Simulation summary

Cs2GeCl3Br in I4mm was studied in DFT (r2SCAN), where its hole effective mass (harmonic mean over directions) equals 0.236 mₑ.
Al1 Ga1 Ni1 Pt2 Ti1 in Pmm2 (Pmm2 ordering, 50% unlike pairs) was studied in DFT (PBEsol), where its electronic density of states near the Fermi level (within about 0.4 eV) equals 0.658 states/eV per atom and its energy difference ΔE with respect to the Pmm2 arrangement having 0% dissimilar-atom pairs equals -5.650 meV per atom.
Within DFT (PBEsol), Cl5 K2 Mo1 O1 in I4mm (-1% [100] uniaxial strain) is found to have a hole effective mass (harmonic mean over directions) of 1.933 mₑ, a maximum site-projected spin moment of 0.809 μB, a strain energy per atom of 0.200 meV per atom and a uniaxial stress (tension positive) of -0.202 GPa.
Ge1 O4 Sn1 in Cmmm (under biaxial strain of -2.4% in the (100) plane) was studied in TPSS, where its cell volume per atom equals 10.5 Å3/atom.
Within MACE-MPA-0 (machine-learned potential), intermetallic Pd<sub>6</sub>AuAl<sub>2</sub> in Fmmm is found to have a cell volume per atom of 15.3 Å3/atom.
intermetallic TaFe<sub>6</sub>Ga in P4/mmm (+3% [001] uniaxial strain) was studied in DFT (PBEsol), where its electronic density of states near the Fermi level (within about 0.2 eV) equals 0.669 states/eV per atom, its spin polarization ratio near the Fermi energy equals -47.77 %, its maximum site-projected spin moment equals 2.129 μB, its strain energy per atom equals 4.262 meV per atom and its uniaxial stress (tension positive) equals 4.436 GPa.
Pb3Hg2S3Te2 in I-4m2 was studied in DFT (PBEsol), where its heat of formation equals -0.16 eV/atom.
Within DFT (PBEsol), intermetallic Ta<sub>4</sub>Nb<sub>7</sub> in P-1 (at p = 3 GPa) is found to have an electronic density of states near the Fermi level (within about 0.4 eV) of 1.376 states/eV per atom.